Relaxed structures from a DFT study of these cases:
- an O vacancy with added N near the interface of amorphous Hf0.5Zr0.5O2 on amorphous SiO2
- an O vacancy near the interface of amorphous Hf0.5Zr0.5O2 on amorphous SiO2

They can include metastable forms and reference structures, such as a clean host or a free molecule. Learned potentials proposed many of the starting structures, and made any amorphous part.

A periodic cell (Hf20NO149Si35Zr20, charge +3), relaxed in r2SCAN:
225
Lattice="11 0 0 0 11 0 0 0 24.4819" pbc="T T T"
Hf 8.014 7.337 0.045
O 7.017 3.649 0.12
Si 7.985 2.327 0.151
Zr 3.228 10.721 0.202
O 0.672 8.62 0.41
O 1.159 3.254 0.523
Hf 4.316 7.585 0.844
O 7.028 1.201 0.922
O 9.311 2.752 1.029
Zr 10.624 4.664 1.077
O 6.237 7.996 1.233
Hf 10.757 10.237 1.202
O 1.536 0.219 1.299
O 8.716 5.755 1.275
O 9.019 8.659 1.401
Zr 7.268 10.032 1.481
O 3.961 0.818 1.839
O 3.319 9.191 1.932
O 9.099 0.128 2.018
Zr 2.242 2.113 2.004
O 0.584 5.983 2.315
O 4.231 3.284 2.372
O 3.425 6.672 2.438
Hf 5.699 1.883 2.58
O 7.405 2.936 2.922
Hf 7.847 4.921 2.913
O 0.247 9.1 2.941
O 5.826 10.755 2.929
O 0.274 1.699 2.997
Hf 9.296 1.907 3.064
O 9.794 4.158 3.166
Hf 1.716 7.667 3.216
O 1.782 3.659 3.364
O 5.918 5.426 3.427
O 7.607 9.204 3.363
Zr 3.894 4.948 3.512
Zr 9.392 8.301 3.461
Zr 3.727 10.445 3.513
O 2.646 1.083 3.953
O 8.285 6.599 4.041
Zr 0.34 5.072 4.316
O 8.276 0.636 4.426
O 2.817 8.74 4.545
O 5.51 1.643 4.593
O 2.212 6.019 4.615
O 10.966 7.184 4.558
Hf 1.154 2.096 4.908
Zr 6.721 10.201 4.878
O 10.011 2.422 5.225
O 3.903 3.836 5.267
O 7.496 4.379 5.314
O 4.689 10.241 5.316
Zr 6.609 6.258 5.367
O 6.191 8.243 5.42
O 0.338 0.222 5.487
O 9.24 9.028 5.466
O 4.546 6.281 5.575
O 1.273 3.912 5.841
O 10.102 5.315 5.962
Zr 9.316 0.448 6.133
Hf 4.222 8.318 6.113
Hf 4.521 2.156 6.192
Zr 9.935 7.356 6.402
Zr 8.917 3.724 6.482
Hf 2.81 5.201 6.517
O 2.424 1.525 6.596
O 7.4 10.676 6.798
O 7.989 6.628 7.005
Zr 1.247 10.517 7.096
O 0.462 8.462 7.186
O 8.496 1.882 7.287
O 2.867 9.4 7.331
O 6.061 2.823 7.484
O 3.374 6.887 7.672
O 4.749 0.749 7.787
O 3.572 3.76 7.812
O 1.167 5.774 7.845
O 5.162 8.765 7.937
O 10.429 10.936 7.924
Zr 6.861 0.934 8.325
O 9.097 4.359 8.443
O 5.74 5.676 8.417
O 0.512 3.045 8.491
Zr 2.272 2.291 8.601
Hf 1.685 7.67 8.638
O 2.155 0.288 8.896
Hf 4.036 10.233 8.937
Hf 7.829 6.021 8.961
Hf 5.336 3.744 9.132
O 9.797 6.748 9.157
Zr 0.028 4.792 9.301
Hf 4.942 7.343 9.317
O 6.115 10.428 9.623
O 8.545 1.035 9.744
O 3.203 8.471 9.738
O 6.963 7.631 9.777
O 0.457 9.099 9.823
Zr 10.299 10.864 9.925
O 3.731 2.594 10.019
O 7.095 4.473 10.12
O 6.182 2.143 10.152
O 1.075 6.556 10.333
Hf 8.201 2.85 10.64
N 3.774 5.848 10.791
O 9.118 9.387 10.845
O 0.264 1.212 10.908
O 1.514 4.149 10.883
Zr 10.364 7.71 10.884
O 9.956 3.817 10.963
O 4.37 4.793 11.011
Zr 7.077 9.377 11.048
O 5.102 8.348 11.282
O 3.946 10.689 11.265
Hf 4.322 1.627 11.653
O 8.817 6.643 11.75
Hf 0.416 2.838 12.024
Hf 1.91 5.758 12.161
Si 4.147 9.309 12.179
O 7.172 10.926 12.261
O 2.574 2.08 12.533
O 8.132 2.362 12.505
O 0.446 7.124 12.681
O 2.785 8.733 12.84
O 7.13 8.136 12.99
O 5.612 1.883 13.065
Si 7.122 1.272 13.168
Si 8.266 6.959 13.222
O 0.864 4.448 13.453
O 3.257 6.105 13.544
O 5.091 9.687 13.469
O 0.379 1.869 13.78
O 2.172 10.917 13.94
Si 1.92 1.487 13.958
O 7.67 5.732 14.067
O 9.399 7.738 14.098
Si 10.974 7.466 14.239
Si 6.128 8.673 14.221
Si 2.23 9.367 14.273
O 0.765 8.799 14.62
O 7.539 0.964 14.681
O 5.372 7.337 14.674
O 9.595 4.188 14.815
Si 4.276 6.124 14.792
O 4.961 4.655 14.886
Si 0.157 4.615 14.955
O 2.741 2.176 15.126
O 0.307 6.225 15.193
O 7.113 9.424 15.244
Si 8.231 4.888 15.357
O 3.187 9.105 15.527
Si 7.767 10.835 15.799
O 7.14 3.839 15.923
Si 5.535 3.84 16.184
O 0.756 3.87 16.231
O 3.548 6.361 16.22
O 9.328 10.835 16.244
O 4.983 2.325 16.357
O 8.617 5.929 16.537
Si 3.449 1.86 16.551
O 3.227 0.321 16.921
O 0.4 1.316 16.985
Si 3.465 9.74 16.997
O 6.986 0.185 17.157
Si 0.998 2.783 17.421
O 5.001 9.557 17.365
Si 10.061 0.547 17.519
O 4.981 4.591 17.522
O 2.599 2.706 17.637
Si 4.313 6.07 17.626
O 5.593 7.03 17.803
Si 8.943 5.769 18.118
O 2.59 8.972 18.1
Si 6.236 10.187 18.161
O 9.183 1.685 18.29
O 8.91 4.215 18.493
O 10.323 6.517 18.492
O 7.136 8.923 18.631
O 10.341 10.432 18.659
O 0.283 3.197 18.81
O 3.265 6.434 18.797
O 7.837 6.436 19.047
Si 6.609 7.432 18.983
Si 9.702 2.98 19.125
Si 2.669 7.876 19.293
O 5.855 0.036 19.476
O 1.2 7.681 19.838
Si 10.683 7.202 19.914
Si 9.805 10.117 20.16
O 9.803 8.511 20.311
O 5.931 7.285 20.434
O 3.601 8.436 20.515
O 8.324 10.691 20.473
Si 6.869 0.352 20.693
O 9.456 2.831 20.723
O 7.006 1.945 20.876
O 10.482 6.101 21.103
O 10.806 10.855 21.215
Si 4.66 7.55 21.372
Si 8.154 2.75 21.677
O 3.889 6.21 21.835
O 6.171 10.765 22.027
O 7.626 4.221 22.081
O 1.019 7.473 22.601
Si 0.343 0.3 22.656
O 0.919 1.834 22.656
Si 10.656 6.536 22.653
O 5.289 8.341 22.666
O 2.509 4.078 22.858
O 5.099 4.138 22.895
Si 3.792 5.09 23.008
O 1.645 10.254 23
O 8.415 1.975 23.105
O 9.394 7.379 23.168
Si 6.065 9.674 23.172
Si 6.601 4.561 23.292
Si 1.529 8.642 23.548
Si 1.888 2.768 23.571
O 10.823 5.323 23.731
O 6.714 6.099 23.698
O 10.359 0.008 23.882
O 7.488 9.34 23.887
O 3.097 8.611 23.974
O 3.006 1.767 24.218
O 3.828 5.895 24.41
O 5.226 10.244 24.461

A periodic cell (Hf20NO149Si35Zr20, charge +1), relaxed in r2SCAN:
225
Lattice="11 0 0 0 11 0 0 0 24.4819" pbc="T T T"
O 7.004 3.647 0.086
Hf 7.998 7.334 0.122
Si 7.969 2.333 0.18
Zr 3.246 10.728 0.264
O 0.682 8.641 0.477
O 1.137 3.269 0.558
Hf 4.287 7.573 0.907
O 7.015 1.219 0.956
O 9.28 2.757 1.074
Zr 10.564 4.653 1.152
O 6.207 7.988 1.235
O 1.534 0.219 1.33
Hf 10.75 10.249 1.295
O 8.642 5.785 1.425
O 9.007 8.669 1.445
Zr 7.26 10.055 1.524
O 3.961 0.835 1.894
O 3.378 9.234 1.951
O 9.054 0.122 2.052
Zr 2.213 2.11 2.059
O 0.536 5.961 2.347
O 4.2 3.307 2.442
O 3.38 6.682 2.474
Hf 5.665 1.904 2.694
O 0.209 1.635 3.011
O 7.366 2.968 2.997
O 0.211 9.084 3.002
O 5.843 10.771 2.986
Hf 9.245 1.906 3.122
Hf 7.811 4.971 3.131
O 9.765 4.133 3.225
Hf 1.673 7.65 3.311
O 1.689 3.613 3.384
O 7.546 9.124 3.377
Zr 9.347 8.261 3.529
Zr 3.903 4.974 3.598
O 5.889 5.453 3.591
Zr 3.736 10.447 3.571
O 2.58 1.04 3.979
O 8.302 6.593 4.263
Zr 0.311 5.039 4.364
O 8.228 0.602 4.452
O 2.18 6 4.629
O 10.958 7.161 4.605
O 2.789 8.744 4.585
O 5.351 1.654 4.66
Hf 1.094 2.054 4.948
Zr 6.739 10.101 4.948
O 9.962 2.384 5.253
O 3.852 3.857 5.304
O 4.719 10.147 5.33
O 7.503 4.364 5.417
O 0.287 0.187 5.514
O 9.205 9.042 5.481
O 6.21 8.157 5.561
Zr 6.547 6.182 5.74
O 4.458 6.299 5.666
O 1.234 3.885 5.83
O 10.074 5.276 6.026
Zr 9.271 0.399 6.168
Hf 4.221 8.315 6.223
Hf 4.402 2.177 6.321
Zr 9.936 7.322 6.46
Zr 8.933 3.683 6.576
Hf 2.748 5.194 6.572
O 2.328 1.506 6.656
O 7.388 10.641 6.838
O 8.062 6.699 7.132
Zr 1.242 10.529 7.132
O 0.416 8.504 7.207
O 8.404 1.863 7.285
O 2.815 9.341 7.401
O 5.886 2.853 7.562
O 4.743 0.601 7.695
O 1.058 5.849 7.701
O 3.386 3.721 7.834
O 3.366 6.796 7.818
O 10.397 10.921 7.952
O 5.102 8.718 8.053
O 5.868 5.716 8.197
Zr 6.754 1.006 8.324
O 0.305 3.062 8.255
O 8.936 4.287 8.564
Hf 1.661 7.67 8.622
Zr 2.08 2.305 8.747
O 2.104 0.273 8.918
Hf 4.033 10.241 9.044
Hf 7.824 6.072 9.117
O 9.858 6.715 9.135
Zr 10.983 4.758 9.21
Hf 5.176 3.906 9.272
Hf 4.833 7.229 9.446
O 6.109 10.503 9.61
O 8.524 1.057 9.742
O 3.775 2.307 9.824
O 6.84 7.63 9.833
O 3.16 8.439 9.799
O 0.458 9.033 9.873
Zr 10.209 10.82 9.929
O 6.199 2.249 10.137
O 6.961 4.594 10.236
O 1.15 6.385 10.226
N 3.98 5.348 10.438
Hf 8.154 2.944 10.548
O 1.497 3.824 10.568
O 9.111 9.269 10.789
O 0.23 1.181 10.855
O 9.946 3.902 10.948
Zr 10.462 7.623 10.916
Zr 7.071 9.42 10.983
O 5.088 8.556 11.279
O 4.034 10.933 11.339
O 4.264 4.308 11.505
O 8.73 6.521 11.507
Hf 4.295 2.02 11.711
Hf 2.306 5.488 11.804
Hf 0.311 2.809 11.967
Si 4.23 9.56 12.227
O 7.337 10.901 12.25
O 8.22 2.369 12.417
O 2.457 2.049 12.537
O 0.759 6.98 12.498
O 7.197 8.134 12.909
O 2.867 8.981 12.861
O 5.713 1.838 13.042
Si 8.315 6.929 13.007
Si 7.232 1.265 13.107
O 1.016 4.382 13.281
O 3.336 6.223 13.353
O 5.224 9.782 13.522
O 9.628 7.703 13.604
O 0.272 1.957 13.801
Si 1.806 1.529 13.973
O 7.781 5.799 14.007
Si 0.174 7.333 13.981
O 1.895 10.96 14.133
Si 6.237 8.688 14.167
Si 2.229 9.423 14.292
O 7.673 0.959 14.632
O 9.64 4.135 14.612
Si 4.31 6.182 14.621
O 5.448 7.367 14.614
O 0.855 8.647 14.565
O 4.978 4.696 14.742
Si 0.225 4.524 14.75
O 0.308 6.129 15.015
O 2.726 2.217 15.082
Si 8.331 4.871 15.236
O 7.259 9.389 15.207
O 3.215 9.211 15.537
O 7.173 3.88 15.787
Si 7.853 10.83 15.755
Si 5.564 3.906 16.044
O 0.733 3.848 16.116
O 3.559 6.404 16.052
O 4.989 2.404 16.272
O 9.395 10.825 16.276
Si 3.456 1.944 16.501
O 8.78 5.828 16.466
O 3.247 0.423 16.953
O 0.443 1.339 16.998
Si 3.465 9.836 17.006
O 7.027 0.19 17.09
Si 1.004 2.84 17.361
O 5.03 4.688 17.377
O 4.995 9.649 17.393
Si 10.118 0.555 17.54
Si 4.305 6.142 17.471
O 2.61 2.816 17.577
O 5.547 7.138 17.716
Si 8.966 5.742 18.073
O 2.572 9.048 18.09
Si 6.267 10.248 18.141
O 9.226 1.689 18.304
O 8.864 4.212 18.544
O 10.325 6.477 18.536
O 3.233 6.469 18.639
O 7.121 8.961 18.636
O 0.281 3.279 18.743
O 10.426 10.462 18.695
O 7.8 6.463 18.872
Si 6.577 7.46 18.908
Si 9.723 2.999 19.129
Si 2.67 7.89 19.226
O 5.93 0.124 19.449
O 1.224 7.654 19.825
Si 10.701 7.187 19.943
Si 9.861 10.127 20.184
O 9.838 8.517 20.306
O 5.923 7.223 20.364
O 3.63 8.416 20.437
O 8.377 10.705 20.455
Si 6.931 0.379 20.69
O 9.523 2.838 20.736
O 7.078 1.967 20.888
O 10.484 6.123 21.158
Si 4.675 7.545 21.328
O 10.832 10.846 21.273
Si 8.22 2.766 21.703
O 3.878 6.231 21.832
O 6.237 10.774 22.013
O 7.675 4.238 22.077
O 5.306 8.379 22.583
Si 0.356 0.297 22.725
O 0.926 1.835 22.704
Si 10.627 6.559 22.72
O 0.999 7.488 22.662
O 5.123 4.171 22.838
O 2.522 4.081 22.89
Si 3.806 5.102 23.009
O 8.454 1.992 23.134
O 1.661 10.255 23.051
O 9.37 7.413 23.217
Si 6.08 9.684 23.162
Si 6.624 4.576 23.272
Si 1.887 2.781 23.627
Si 1.532 8.649 23.614
O 6.744 6.11 23.68
O 10.757 5.34 23.794
O 10.369 0 23.942
O 7.474 9.335 23.921
O 3.106 8.597 24.011
O 3.005 1.785 24.273
O 3.859 5.892 24.415
O 5.222 10.285 24.417

A periodic cell (Hf20NO149Si35Zr20, charge +2, net moment 1 μB), relaxed in r2SCAN:
225
Lattice="11 0 0 0 11 0 0 0 24.4819" pbc="T T T"
Hf 7.925 7.292 0.043
Zr 3.201 10.888 0
Si 7.79 2.281 0.115
O 6.833 3.624 0.119
O 0.376 8.742 0.374
O 1.132 3.193 0.578
O 6.821 1.149 0.861
O 9.156 2.705 0.914
Zr 10.482 4.604 1.024
Hf 4.112 7.585 0.978
O 1.574 0.151 1.146
O 8.626 5.677 1.196
O 6.054 7.974 1.29
Hf 10.697 10.383 1.323
O 8.826 8.575 1.463
Zr 7.123 9.95 1.5
O 3.797 0.753 1.832
O 8.868 0.104 1.958
Zr 2.041 1.97 2.133
O 3.087 8.949 2.252
O 0.468 5.788 2.384
Hf 5.545 1.81 2.529
O 4.044 3.196 2.46
O 3.255 6.484 2.522
O 0.082 1.335 2.654
O 7.266 2.841 2.829
Hf 7.691 4.822 2.847
O 5.656 10.65 2.896
Hf 9.218 1.853 2.985
O 9.657 4.041 3.018
O 0.202 9.008 2.979
O 5.815 5.367 3.355
Hf 1.692 7.572 3.433
Zr 9.325 8.248 3.482
O 7.625 9.341 3.488
Zr 3.875 4.87 3.629
Zr 3.608 10.349 3.599
O 1.53 3.417 3.653
O 8.172 6.607 3.856
O 2.442 0.943 3.988
Zr 0.124 4.857 4.28
O 8.438 0.745 4.518
O 5.531 1.504 4.54
O 10.896 7.009 4.583
O 2.132 5.704 4.773
O 2.775 8.6 4.812
Zr 6.619 10.372 4.881
O 7.646 4.437 5.032
O 10.413 2.884 5.146
Hf 1.409 2.146 5.323
O 3.666 3.566 5.296
Zr 6.719 6.303 5.366
O 6.152 8.282 5.418
O 4.59 10.263 5.426
O 9.37 8.926 5.524
O 4.619 6.124 5.565
O 0.418 0.403 5.716
Zr 9.42 10.967 6.16
Hf 4.844 2.155 6.323
O 10.251 5.142 6.257
Hf 4.319 8.353 6.287
Zr 8.786 3.519 6.41
Zr 10.183 7.278 6.527
Hf 3.027 5.167 6.643
O 2.706 1.31 6.744
O 7.389 10.681 6.724
O 8.105 6.618 6.86
O 6.666 2.719 6.974
O 1.472 3.578 7.075
O 0.722 8.544 7.08
O 9.007 1.683 7.18
Zr 1.33 10.533 7.339
O 1.267 6.097 7.386
O 3.564 6.934 7.642
O 4.099 3.604 7.749
O 3.02 9.516 7.884
O 4.98 0.868 7.968
O 10.32 10.533 7.971
O 5.296 8.659 8.131
Zr 7.285 1.117 8.322
O 6.001 5.673 8.287
O 9.158 4.174 8.39
Zr 0.149 4.786 8.477
Zr 2.534 2.358 8.613
Hf 1.886 7.69 8.605
O 9.942 6.766 8.753
Hf 7.935 6.047 8.912
O 1.456 0.658 9.018
Hf 4.656 10.31 9.152
Hf 5.38 4.038 9.48
Hf 5.017 7.134 9.49
O 6.664 10.487 9.493
O 1.089 3.344 9.617
O 8.902 1.206 9.748
O 6.57 2.372 9.741
O 3.745 5.365 9.704
O 7.107 7.594 9.803
O 0.706 8.978 9.794
O 1.067 6.167 9.919
Zr 10.544 10.907 10.006
O 3.86 2.556 10.165
O 7.31 4.669 10.229
O 3.165 7.777 10.224
Hf 8.375 2.991 10.705
Zr 10.558 7.526 10.671
O 9.396 9.33 10.813
Zr 7.362 9.362 11.012
O 4.029 10.85 11.011
O 5.229 8.73 11.057
O 10.061 3.988 11.198
O 0.073 1.168 11.406
Hf 2.74 6.097 11.452
O 8.936 6.627 11.536
Hf 0.668 3.014 11.633
O 5.213 5.918 11.552
N 5.071 4.604 11.652
O 2.31 4.205 11.987
Hf 4.009 2.842 12.124
Si 4.246 9.649 12.082
O 0.818 6.953 12.248
O 7.255 10.921 12.214
O 7.915 2.447 12.49
O 2.378 1.747 12.663
O 2.798 9.339 12.778
O 7.354 8.116 12.945
O 5.441 1.804 12.967
Si 6.973 1.269 13.083
Si 8.45 6.865 13.052
O 3.299 6.557 13.334
O 5.231 9.675 13.404
Si 0.342 6.971 13.822
O 0.464 2.731 13.947
O 7.774 5.681 13.907
O 9.768 7.377 13.851
Si 1.606 1.464 14.05
Si 6.274 8.663 14.121
O 1.14 10.916 14.139
Si 2.014 9.515 14.203
O 0.498 5.443 14.39
O 1.09 8.22 14.512
O 7.378 0.983 14.631
Si 4.23 6.332 14.607
O 5.53 7.335 14.632
O 4.667 4.735 14.707
O 9.365 3.897 14.904
Si 10.964 4.002 14.945
O 2.554 1.882 15.25
O 7.226 9.413 15.186
Si 8.143 4.888 15.285
O 3.045 9.644 15.428
Si 7.718 10.879 15.743
O 6.892 4.048 15.85
Si 5.291 3.978 16.029
O 3.486 6.635 16.027
O 4.824 2.443 16.233
O 9.28 10.965 16.21
O 0.497 3.801 16.434
O 8.655 5.92 16.433
Si 3.367 1.889 16.65
Si 3.412 9.88 16.977
O 6.937 0.149 17.13
O 0.377 1.257 17.146
O 4.952 9.521 17.209
O 3.34 0.447 17.317
O 4.68 4.706 17.341
Si 4.076 6.2 17.479
Si 9.959 0.555 17.568
Si 0.915 2.743 17.6
O 2.522 2.81 17.68
O 5.356 7.073 17.878
Si 8.886 5.797 18.038
O 2.499 9.023 17.981
Si 6.147 10.136 18.09
O 9.091 1.718 18.308
O 8.958 4.251 18.435
O 10.185 6.638 18.494
O 2.94 6.466 18.595
O 7.029 8.873 18.604
O 10.151 10.414 18.699
O 7.658 6.345 18.89
O 0.224 3.107 19.01
Si 6.475 7.394 18.973
Si 9.605 2.994 19.173
Si 2.516 7.933 19.18
O 5.708 10.957 19.416
O 1.061 7.866 19.805
Si 10.576 7.285 19.926
Si 9.63 10.14 20.216
O 3.552 8.396 20.354
O 9.647 8.535 20.394
O 5.887 7.244 20.468
O 8.138 10.69 20.483
Si 6.668 0.323 20.662
O 9.224 2.867 20.736
O 6.777 1.925 20.809
O 10.472 6.148 21.089
Si 4.546 7.537 21.308
O 10.588 10.92 21.278
Si 7.899 2.735 21.648
O 3.741 6.218 21.774
O 5.995 10.747 22.02
O 7.373 4.2 22.065
O 5.072 8.366 22.616
Si 0.191 0.359 22.704
O 0.769 1.894 22.672
Si 10.614 6.539 22.661
O 0.953 7.511 22.667
O 2.314 4.165 22.856
O 4.888 4.179 22.955
Si 3.603 5.163 23.004
O 1.504 10.297 22.957
O 8.153 1.927 23.05
O 9.299 7.306 23.169
Si 5.931 9.628 23.157
Si 6.407 4.566 23.317
Si 1.788 2.808 23.559
Si 1.364 8.728 23.622
O 10.786 5.294 23.696
O 6.562 6.099 23.716
O 7.348 9.258 23.857
O 10.265 0.123 23.983
O 3.015 1.805 23.955
O 2.914 8.723 24.142
O 3.622 6.007 24.38
O 5.133 10.201 24.474

A periodic cell (Hf20NO149Si35Zr20, charge +3), relaxed in r2SCAN:
225
Lattice="11 0 0 0 11 0 0 0 24.4819" pbc="T T T"
Hf 7.89 7.328 0.018
Si 7.761 2.313 0.111
O 6.811 3.658 0.116
O 0.345 8.775 0.364
O 1.065 3.247 0.579
O 6.794 1.186 0.873
O 9.124 2.74 0.918
Hf 4.101 7.619 0.936
Zr 10.436 4.645 1.005
O 1.57 0.144 1.18
O 8.578 5.721 1.196
O 6.038 8.011 1.28
Hf 10.674 10.41 1.324
O 8.801 8.608 1.45
Zr 7.105 9.982 1.491
O 3.802 0.766 1.822
O 8.847 0.134 1.962
Zr 2.039 1.999 2.073
O 3.074 8.971 2.236
O 4.029 3.214 2.424
O 0.433 5.832 2.363
Hf 5.539 1.834 2.541
O 3.23 6.522 2.471
O 0.073 1.384 2.65
O 7.242 2.882 2.841
Hf 7.658 4.866 2.837
O 5.651 10.704 2.914
Hf 9.205 1.893 2.979
O 9.62 4.093 3.013
O 0.171 9.036 2.971
O 5.784 5.41 3.363
Hf 1.672 7.606 3.397
Zr 3.848 4.902 3.548
Zr 9.296 8.269 3.457
O 7.592 9.353 3.482
O 1.528 3.454 3.628
Zr 3.583 10.375 3.567
O 8.149 6.622 3.886
O 2.439 0.985 3.95
Zr 0.112 4.894 4.242
O 8.409 0.766 4.504
O 5.542 1.554 4.597
O 10.876 7.04 4.566
O 2.114 5.748 4.698
O 2.728 8.628 4.808
Zr 6.598 10.387 4.885
O 10.361 2.892 5.096
O 7.569 4.448 5.066
Hf 1.355 2.152 5.251
O 3.739 3.672 5.266
Zr 6.695 6.335 5.388
O 4.564 10.257 5.388
O 6.155 8.319 5.45
O 9.36 8.967 5.504
O 4.568 6.266 5.551
O 0.404 0.406 5.669
Zr 9.399 0.005 6.127
O 10.236 5.168 6.219
Hf 4.829 2.248 6.32
Hf 4.295 8.374 6.257
Zr 8.78 3.57 6.385
Zr 10.172 7.322 6.492
Hf 3.008 5.229 6.556
O 2.706 1.372 6.678
O 7.389 10.703 6.729
O 8.12 6.665 6.858
O 1.417 3.614 6.976
O 0.711 8.58 7.074
O 8.956 1.725 7.15
O 6.581 2.848 7.162
O 1.268 6.156 7.325
Zr 1.328 10.542 7.285
O 3.595 6.888 7.728
O 3.985 3.764 7.771
O 5.002 0.864 7.908
O 3.003 9.519 7.909
O 10.334 10.575 7.94
O 5.282 8.753 8.09
O 6.026 5.703 8.233
Zr 7.285 1.132 8.317
O 9.172 4.217 8.354
Zr 0.14 4.813 8.389
Zr 2.442 2.404 8.522
Hf 1.88 7.713 8.601
O 9.953 6.789 8.743
Hf 7.943 6.055 8.893
O 1.478 0.647 8.98
Hf 4.659 10.376 9.147
Hf 5.476 3.948 9.406
Hf 5.03 7.196 9.403
O 6.655 10.492 9.498
O 1.003 3.35 9.562
O 8.913 1.205 9.732
O 6.572 2.273 9.848
O 7.043 7.562 9.849
O 0.714 8.965 9.819
O 1.092 6.119 9.875
O 3.851 2.493 9.965
Zr 10.551 10.891 9.972
O 7.348 4.613 10.143
O 4.272 5.44 10.227
O 3.147 7.678 10.212
Zr 10.567 7.497 10.662
Hf 8.398 2.946 10.751
O 9.383 9.296 10.752
O 5.135 8.847 10.984
Zr 7.372 9.353 11.007
O 4.143 0.057 11.166
O 10.053 3.95 11.314
O 0.075 1.165 11.35
Hf 2.692 6.018 11.463
O 8.937 6.592 11.499
Hf 0.691 2.995 11.64
N 5.323 3.939 11.719
O 2.436 4.061 11.846
Hf 4.002 2.202 11.939
Si 4.276 9.715 12.137
O 0.83 6.893 12.246
O 7.344 10.863 12.246
O 5.884 4.767 12.372
O 7.885 2.416 12.523
O 2.274 1.618 12.701
O 2.807 9.425 12.78
O 7.343 8.062 12.907
Si 8.468 6.834 13.026
Si 7.033 1.19 13.142
O 5.458 1.577 13.075
O 3.519 6.502 13.203
O 5.275 9.615 13.424
Si 0.335 6.958 13.817
O 9.782 7.419 13.788
O 7.852 5.661 13.921
O 0.465 2.725 13.977
Si 1.554 1.433 14.137
Si 6.327 8.611 14.143
Si 2.012 9.521 14.223
O 1.081 10.885 14.225
O 0.475 5.434 14.389
O 1.144 8.179 14.482
Si 4.295 6.282 14.602
O 7.494 0.93 14.666
O 5.598 7.282 14.667
O 4.657 4.696 14.763
O 9.368 3.857 14.961
Si 10.961 3.994 14.98
O 7.306 9.358 15.179
O 2.573 1.857 15.27
Si 8.156 4.87 15.315
O 3.067 9.652 15.418
Si 7.809 10.812 15.771
O 6.896 4.048 15.879
O 3.485 6.63 15.977
Si 5.296 3.962 16.076
O 9.365 10.905 16.234
O 4.844 2.425 16.291
O 8.668 5.926 16.434
O 0.532 3.817 16.456
Si 3.378 1.879 16.683
Si 3.433 9.879 16.974
O 7.02 0.096 17.144
O 0.407 1.272 17.155
O 4.985 9.548 17.163
O 3.33 0.436 17.345
O 4.678 4.721 17.368
Si 4.033 6.201 17.46
Si 10.002 0.551 17.588
Si 0.936 2.756 17.628
O 2.542 2.815 17.705
O 5.27 7.114 17.908
Si 8.86 5.801 18.045
O 2.518 9.004 17.953
Si 6.168 10.12 18.087
O 9.116 1.72 18.299
O 8.98 4.257 18.436
O 2.867 6.448 18.55
O 10.124 6.687 18.503
O 7.015 8.844 18.622
O 10.186 10.427 18.733
O 7.579 6.292 18.854
O 0.234 3.109 19.034
Si 6.431 7.375 18.977
Si 9.612 2.996 19.177
Si 2.494 7.922 19.156
O 5.707 10.966 19.389
O 1.038 7.895 19.783
Si 10.553 7.318 19.927
Si 9.62 10.163 20.234
O 3.54 8.379 20.324
O 9.633 8.561 20.426
O 5.88 7.235 20.488
O 8.124 10.714 20.471
Si 6.651 0.341 20.644
O 9.21 2.868 20.735
O 6.755 1.942 20.803
O 10.456 6.17 21.081
Si 4.527 7.542 21.302
O 10.56 10.954 21.301
Si 7.879 2.749 21.641
O 3.713 6.229 21.766
O 5.964 10.761 21.995
O 7.36 4.217 22.059
Si 10.59 6.574 22.647
O 5.039 8.382 22.614
Si 0.172 0.404 22.711
O 0.758 1.933 22.668
O 0.926 7.55 22.654
O 2.291 4.194 22.86
O 4.87 4.19 22.943
Si 3.589 5.178 22.994
O 1.486 10.342 22.966
O 8.123 1.946 23.052
Si 5.904 9.65 23.138
O 9.274 7.338 23.159
Si 6.387 4.587 23.302
Si 1.742 2.858 23.573
Si 1.333 8.764 23.612
O 10.757 5.331 23.686
O 6.537 6.124 23.698
O 7.322 9.293 23.845
O 10.257 0.182 24.001
O 2.946 1.868 24.069
O 2.884 8.755 24.13
O 3.619 6.025 24.368
O 5.105 10.225 24.459
Zr 3.179 10.909 24.478
